DFT results

## amorphous HfO2 with 6.7 OH per nm², reaction Hf(NMe2)4 → HfC8H24N4(H)* (in which the surface's O-H bond parts, with what it took from the surface in brackets; Hf(NMe2)4 = tetrakis(dimethylamido)hafnium) at a full inhibitor layer of acetylacetone (enol) (bound by Hacac + OH* → C5H7O2* + H2O; 3.3 per nm²), 1.19 nm² cell
r2SCAN+rVV10 results
remark: one patch of a glass that a learned potential made
partial charge of the reacting O atom at the transition state from Bader analysis: -1.34 e
partial charge of the reacting H atom at the transition state from Bader analysis: 0.58 e
partial charge of the reacting N atom at the transition state from Bader analysis: -1.21 e

## a-SiO2 slab with 4.1 surface OH per nm², reaction O-H* + PH3 → O-PH2* + H2, cell footprint 1.45 nm²
r2SCAN+rVV10 results
remark: one patch of a glass that a learned potential made; the slab has a lower form
partial charge of the reacting O atom at the transition state from Bader analysis: -1.44 e
partial charge of the reacting P atom at the transition state from Bader analysis: 1.56 e

## Cu2O(100) with 5.6 bridging OH per nm² (a model of copper's native oxide), reaction O-H* + Ru(tmm)(CO)3 → O-Ru(CO)3(tmm·H)* (Ru(tmm)(CO)3 = tricarbonyl(trimethylenemethane)ruthenium) at a full inhibitor layer of bis(dimethylamino)dimethylsilane (bound by SiMe2(NMe2)2 + H* → SiC4H12N* + C2H7N; 1.4 per nm²), less one molecule per cell,, 1.43 nm² cell
r2SCAN+rVV10 results
partial charge of the reacting O atom at the transition state from Bader analysis: -1.13 e
partial charge of the reacting H atom at the transition state from Bader analysis: 0.43 e
partial charge of the reacting Ru atom at the transition state from Bader analysis: 1.03 e
partial charge of the reacting C atom at the transition state from Bader analysis: -0.21 e

## a-Si3N4 with 4.3 NH2/nm² and 4.3 NH/nm², reaction [C4H10O3Si]H* + Ru(EtCp)2 → [C4H10O3Si]Ru(EtCp)* + EtCpH (Ru(EtCp)2 = bis(ethylcyclopentadienyl)ruthenium) at a full inhibitor layer of butyltrihydroxysilane (bound by Si(nBu)(OH)3 + NH2* → SiC4H11O3* + NH3; 3.4 per nm²), cell footprint 1.16 nm²
r2SCAN+rVV10 results
remark: one patch of a glass that a learned potential made; the slab has a lower form
partial charge of the reacting O atom at the transition state from Bader analysis: -1.48 e
partial charge of the reacting H atom at the transition state from Bader analysis: 0.42 e
partial charge of the reacting Ru atom at the transition state from Bader analysis: 0.78 e
partial charge of the reacting C atom at the transition state from Bader analysis: -0.19 e

## amorphous Si2N2O substrate exposing 1.7 NH2, 3.4 OH and 3.4 NH sites per square nanometer, reaction O-H* + MoCl5 → O-MoCl4* + HCl at a full inhibitor layer of (dimethylamino)trimethylsilane (bound by SiMe3(NMe2) + H* → SiC3H9* + C2H7N; 2.5 per nm²), cell footprint 1.18 nm²
r2SCAN+rVV10 results
remark: one patch of a glass that a learned potential made; the slab has a lower form
partial charge of the reacting O atom at the transition state from Bader analysis: -1.34 e
partial charge of the reacting H atom at the transition state from Bader analysis: 0.50 e
partial charge of the reacting Mo atom at the transition state from Bader analysis: 2.16 e
partial charge of the reacting Cl atom at the transition state from Bader analysis: -0.45 e

## a-Al2O3 slab with 7.2 surface OH per nm², reaction Ru(tmm)(CO)3 → Ru(tmm)(CO)2* + CO (Ru(tmm)(CO)3 = tricarbonyl(trimethylenemethane)ruthenium) at a full inhibitor layer of acetic acid (bound by AcOH + OH* → C2H3O2* + H2O; 5.4 per nm²), cell footprint 1.11 nm²
r2SCAN+rVV10 results
remark: a surface atom is drawn up, over an unknown barrier; an unconfirmed saddle; one patch of a glass that a learned potential made; the reference layer relaxed to a lower form; the slab has a lower form
partial charge of the reacting O atom at the transition state from Bader analysis: -1.41 e
partial charge of the reacting Ru atom at the transition state from Bader analysis: 0.89 e
partial charge of the reacting C atom at the transition state from Bader analysis: 1.16 e

## a-TiO2 slab with 4.1 surface OH per nm², reaction O-H* + Ru(EtCp)(dmpd) → O-Ru(dmpd)* + EtCpH (Ru(EtCp)(dmpd) = (2,4-dimethylpentadienyl)(ethylcyclopentadienyl)ruthenium), cell footprint 1.46 nm²
r2SCAN+rVV10 results
remark: one patch of a glass that a learned potential made
partial charge of the reacting O atom at the transition state from Bader analysis: -0.99 e
partial charge of the reacting H atom at the transition state from Bader analysis: 0.13 e
partial charge of the reacting Ru atom at the transition state from Bader analysis: 0.83 e

## hydroxylated m-ZrO2(-111) with 4.5 × 10¹⁴ bridging OH/cm², reaction O-H* + MoCl5 → O-MoCl4* + HCl at a full inhibitor layer of butylphosphonic acid (bound by BuPO3H2 + OH* → PC4H10O3* + H2O; 4.5 per nm²), less one molecule per cell,, cell footprint 1.33 nm²
r2SCAN+rVV10 results
remark: an unconfirmed saddle; the reference layer relaxed to a lower form
partial charge of the reacting O atom at the transition state from Bader analysis: -1.06 e
partial charge of the reacting H atom at the transition state from Bader analysis: 0.53 e
partial charge of the reacting Mo atom at the transition state from Bader analysis: 2.18 e
partial charge of the reacting Cl atom at the transition state from Bader analysis: -0.52 e